Simulation summary

With rev-vdW-DF2//r2SCAN+rVV10, we obtain for the reaction H(g) + CH3* → CH2* + H2(g) (abstraction by a radical) at a surface Si atom on 4H-SiC(0001) with H on all other sites (Si-H at a neighbouring site, 0.98 nm² periodic surface cell) (remark: not checked against measurements) an adsorption energy before reaction (negative if bound) of -0.08 eV, a reaction energy (from the separated reactants to the adsorbed products, before desorption) of -0.28 eV and a desorption energy of the gaseous product of 0.04 eV. Calculations on the reaction O-WCl4* + H2 → O-WHCl3* + HCl (co-reactant's ligand exchange; following O-H* + WCl5 → O-WCl4* + HCl; the grafted W is bonded to one O and one OH of the surface) on α-cristobalite SiO2(101) with 4.9 single silanols per nm² (1.63 nm² cell) with rev-vdW-DF2//r2SCAN+rVV10 (remark: not checked against measurements) yield an adsorption energy before reaction (negative if bound) of -0.08 eV, a reaction energy (from the separated reactants to the separated products) of 1.05 eV, a reaction energy (from the separated reactants to the separated products, at the best site found) of 1.01 eV, a reaction energy (from the separated reactants to the adsorbed products, before desorption) of 0.82 eV and a desorption energy of the gaseous product of 0.23 eV. Calculations on the ligand transfer F* + SiHCl(CH3)2 → H* + SiFCl(CH3)2, which hands H to a top Li atom (originally bonded to 5 F) on LiF(100) (1.18 nm^2 surface supercell) with HSE06-D3(BJ)//r2SCAN+rVV10 (remark: not checked against measurements) yield an adsorption energy before reaction (negative if bound) of -0.56 eV and a reaction energy (from the separated reactants to the separated products, in the surface's lowest form found) of 1.16 eV. Calculations on the etch step (*Ge)2(*GeI)GeI + HF(g) → (*Ge)2(*GeI)GeF + HI(g) (HF replacing I) on Ge(100)-(2×1) passivated with one I per dimer atom (two per dimer) (1.28 nm^2 surface supercell) with RPBE//r2SCAN+rVV10 (remark: not checked against measurements) yield an adsorption energy before reaction (negative if bound) of 0.00 eV, a reaction energy (from the separated reactants to the separated products) of 0.00 eV, a reaction energy (from the separated reactants to the adsorbed products, before desorption) of 0.02 eV and a desorption energy of the gaseous product of -0.02 eV.